Simulation summary

According to HSE06-D3(BJ)//r²SCAN+rVV10, the reaction MoO2Cl2 → MoO2Cl2* (in which the surface's O-Si bond parts) at a full inhibitor layer of aniline (bound by aniline → C6H6N* + H*; 1.4 per nm²), less one molecule per cell, on dried non-crystalline SiO$_2$ featuring exposed, strained Si sites and free OH groups at an areal density of 1.4 nm⁻² (A = 1.45 nm² per cell) (remark: not checked against measurements; an unconfirmed saddle; its electronic state is in doubt; one patch of a glass that a learned potential made; the slab has a lower form) has an E$_a$ from the adsorbed state of 0.14 eV.